Within hybrid DFT (HSE06), AgCd2AlS4 in I-42m is found to have an electronic dielectric constant of 5.05, a refractive index of 2.25, a birefringence δ of 0.035, a R (below E_g) of 0.148 and an electronic polarizability α_e of 25.5 Å³ per formula unit.
Within DFT (r2SCAN), Dy₂O₃ (dysprosium sesquioxide) in P3̄m1 is found to have a specific heat c_v at 298 K of 0.272 J/g·K.
CrZnN₂ in Pna2₁ (at T = 300 K) was studied in DFT (r2SCAN), where its lattice thermal conductivity (k_L) equals 32 W/(m·K), its isotopically pure κ_ph equals 33 W/(m·K), its phonon thermal conductivity for a grain size of 100 nm equals 11 W/(m·K), its lattice thermal diffusivity equals 11 mm²/s, its isochoric volumetric heat capacity equals 2.76 MJ/(m³ K) and its heat-capacity-weighted mean anharmonic linewidth relative to frequency (%) equals 1.2.
Within DFT (r2SCAN), NdRbO₂ in R3̄m is found to have a formation energy of -2.79 eV/atom.
Within DFT (r2SCAN), BeZnS₂ in R3m is found to have a powder d_eff of 4.27 pm/V, a max. d_SHG (all polarizations parallel) of 7.56 pm/V and a nonlinear optical Miller delta δ_M of 0.058 pm/V.
Within HSE06+SOC, RuPS in P2₁/c is found to have an undoped thermopower at 600 K with ∇T along the direction of best electrical conduction of 295 uV/K, an undoped thermopower at 900 K with ∇T along the direction of best electrical conduction of 98 uV/K, an intrinsic S at T = 600 K along the principal axis with the second-largest σ of -342 uV/K, an intrinsic S at T = 900 K along the principal axis with the second-largest σ of 566 uV/K, a S (undoped, third-best conducting axis, 600 K) of 617 uV/K and a S (undoped, third-best conducting axis, 900 K) of -117 uV/K.
Within HSE06+SOC, CdNaAs in Pnma is found to have a Seebeck tensor component S_aa at 300 K without doping of -214 uV/K, a Seebeck tensor component S_aa at 600 K without doping of -126 uV/K, a Seebeck tensor component S_aa at 900 K without doping of -101 uV/K, an undoped thermopower at 300 K with ∇T along b of -213 uV/K, an undoped thermopower at 600 K with ∇T along b of -128 uV/K and an undoped thermopower at 900 K with ∇T along b of -104 uV/K.
Within DFT (r2SCAN), ZrRu₂Ge in Fm3̄m is found to have an average phonon frequency of the Ru atoms of 179 cm-1, an average phonon frequency of the Zr atoms of 207 cm-1 and an average phonon frequency of the Ge atoms of 168 cm-1.